DFT results

Compound  System  Method  Remark  Electronic energy of the product complex relative to the isolated reactants [kJ/mol]
scission of the Si-N bond of Si(NHSiH<sub>3</sub>)<sub>2</sub>(NH<sub>2</sub>)-NH<sub>2</sub> (a Si3N4 model cluster) by OH⁻ in aqueous solution  3 further explicit waters, etchant at 1 mol/L, associative path  ωB97M-V/SMD//B3LYP-D4  this method missed its lab check  -112.1
aqueous cleavage of the Al-O bond of Al(OH)2(H2O)-OSi(OH)3 (a cluster model of a silicate of Al) by HO2⁻ (keeping its O-O bond)  3 further explicit waters, etchant at 1 mol/L, a path on which the metal first binds the new group  ωB97M-V/SMD//B3LYP-D4  this method missed its lab check; includes the metal's uptake of water; the metal may hold too few waters; forms with a further bridge, which can be much lower, were left out  -114.2
the aqueous cleavage of the Si-N bond of Si(NHSiH3)2F-NHSiH3 (a cluster model of silicon nitride) by OH⁻  3 further explicit waters, etchant at 1 mol/L, associative path  ωB97M-V/SMD//B3LYP-D4  this method missed its lab check  -101.9
reaction of the SiO<sub>2</sub> model cluster SiF<sub>3</sub>-OSiH<sub>3</sub> with two molecules of HF in water that breaks the Si–O bond  3 further explicit waters, etchant at 1 mol/L, its parts already together, associative path  ωB97M-V/SMD//B3LYP-D4  this method missed its lab check  -72.0
the aqueous cleavage of the Si-O bond of Si(NH2)3-OSiH3 (a cluster model of silicon oxynitride) by H3PO4  3 further explicit waters, etchant at 1 mol/L, associative path  ωB97M-V/SMD//B3LYP-D4  this method missed its lab check  -96.2
HF-mediated Ge–O bond scission in the GeO<sub>2</sub> model cluster Ge(OH)<sub>3</sub>-OGe(OH)<sub>3</sub> in water  3 further explicit waters, etchant at 1 mol/L, associative path  ωB97M-V/SMD//B3LYP-D4  this method missed its lab check  -71.9
the aqueous cleavage of the Si-N bond of Si(NH2)3-NHSiF3 (a cluster model of silicon nitride) by water  3 further explicit waters, in pure water, associative path  ωB97M-V/SMD//B3LYP-D4  this method missed its lab check  -97.1
Si–H bond oxidation by peracetic acid (PAA) in water for the Si(GeH<sub>3</sub>)(SiH<sub>3</sub>)(OH)-H cluster model of SiGe  3 further explicit waters, etchant at 1 mol/L, multistep oxidation  ωB97M-V/SMD//B3LYP-D4  this method missed its lab check  -490.5
aqueous cleavage of the Si-B bond of Si(OH)3-BH3⁻ (a cluster model of boron-doped silicon) by water  3 further explicit waters, in pure water, direct path with no adduct  ωB97M-V/SMD//B3LYP-D4  this method missed its lab check  -137.4
HBr-mediated Ga–P bond scission in the GaP model cluster Ga(OH)<sub>2</sub>(H<sub>2</sub>O)-PH<sub>2</sub> in water  3 further explicit waters, etchant at 1 mol/L, its parts already together, a path on which the metal first binds the new group  ωB97M-V/SMD//B3LYP-D4  this method missed its lab check; includes the metal's uptake of water; the metal may hold too few waters  -91.2
aqueous cleavage of the Si-N bond of Si(OH)3-NH2 (a cluster model of silicon nitride) by NH2OH (by its O)  3 further explicit waters, etchant at 1 mol/L, associative path  ωB97M-V/SMD//B3LYP-D4  this method missed its lab check  -79.3
HF-mediated Si–N bond scission in the SiCN model cluster Si(CH<sub>3</sub>)<sub>2</sub>(NH<sub>2</sub>)-NHSiH<sub>3</sub> in water  3 further explicit waters, etchant at 1 mol/L, associative path  ωB97M-V/SMD//B3LYP-D4  this method missed its lab check  -121.3
breaking of the Si-C bond in a cluster model of SiC or SiCO, SiF<sub>3</sub>-CH<sub>2</sub>SiH<sub>3</sub>, by H2O in the aqueous phase  3 further explicit waters, in pure water, associative path  ωB97M-V/SMD//B3LYP-D4  this method missed its lab check  -104.1
aqueous cleavage of the Hf-O bond of Hf(OH)3-OZr(OH)3 (a cluster model of doped or mixed HfO2) by HF with H3O⁺  3 further explicit waters, etchant at 1 mol/L, its parts already together, a path on which the metal first binds the new group  ωB97M-V/SMD//B3LYP-D4  this method missed its lab check; includes the metal's uptake of water; the metal may hold too few waters; forms with a further bridge, which can be much lower, were left out  -247.4
aqueous cleavage of the Si-Si bond of SiH(OH)-SiH2 in the ring SiH(OH)(SiH2)3 (a cluster model of amorphous silicon) by HF  3 further explicit waters, etchant at 1 mol/L, associative path  ωB97M-V/SMD//B3LYP-D4  this method missed its lab check  -186.5
aqueous reaction Si(NHSiH<sub>3</sub>)(OSiH<sub>3</sub>)(OH)-NHSiH<sub>3</sub> + H2O (Si-N bond cleavage, silicon oxynitride cluster model)  3 further explicit waters, in pure water, associative path  ωB97M-V/SMD//B3LYP-D4  this method missed its lab check  -65.6
aqueous cleavage of the Si-N bond of Si(OSi(OH)3)(OH)2-NHSiH3 (a cluster model of nitride with silica on it) by acid hydrolysis with H3O⁺  3 further explicit waters, etchant at 1 mol/L, associative path  ωB97M-V/SMD//B3LYP-D4  this method missed its lab check  -118.9
splitting of Ge(OH)<sub>3</sub>-OSi(OH)<sub>3</sub> (model cluster for the oxide of SiGe) at its Ge–O bond by HF together with H<sub>3</sub>O⁺ in aqueous medium  3 further explicit waters, etchant at 1 mol/L, its parts already together, associative path  ωB97M-V/SMD//B3LYP-D4  this method missed its lab check  -65.5
HF-mediated Ga–P bond scission in the GaP model cluster Ga(OH)<sub>2</sub>(H<sub>2</sub>O)-PH<sub>2</sub> in water  6 further explicit waters, etchant at 1 mol/L, a path on which the metal first binds the new group  ωB97M-V/SMD//B3LYP-D4  this method missed its lab check; includes the metal's uptake of water; the metal may hold too few waters  -95.2
Si-Si scission by HF(aq) (Si model cluster: SiH<sub>2</sub>(OH)-SiH<sub>3</sub>)  3 further explicit waters, etchant at 1 mol/L, associative path  ωB97M-V/SMD//B3LYP-D4  this method missed its lab check  -146.6
the aqueous cleavage of the Si-Si bond of Si(OH)F2-SiH3 (a cluster model of silicon) by F⁻  3 further explicit waters, etchant at 1 mol/L, associative path  ωB97M-V/SMD//B3LYP-D4  this method missed its lab check  -195.3
Ge-Ge bond cleavage in Ge(GeH<sub>3</sub>)(OH)<sub>2</sub>-GeH<sub>3</sub> (a cluster model of germanium) by OH⁻ in aqueous solution  3 further explicit waters, etchant at 1 mol/L, associative path  ωB97M-V/SMD//B3LYP-D4  this method missed its lab check  -59.4
the aqueous cleavage of the Si-O bond of Si(OH)2-O in the ring Si(OH)2O(SiH2O)3 (a cluster model of SiO2) by HF  3 further explicit waters, etchant at 1 mol/L, associative path  ωB97M-V/SMD//B3LYP-D4  this method missed its lab check  -52.5
HCl-mediated Ti–O bond scission in the TiO<sub>2</sub> model cluster TiF<sub>3</sub>-OTi(OH)<sub>3</sub> in water  3 further explicit waters, etchant at 1 mol/L, its parts already together, a path on which the metal first binds the new group  ωB97M-V/SMD//B3LYP-D4  this method missed its lab check; includes the metal's uptake of water; the metal may hold too few waters; forms with a further bridge, which can be much lower, were left out  -82.4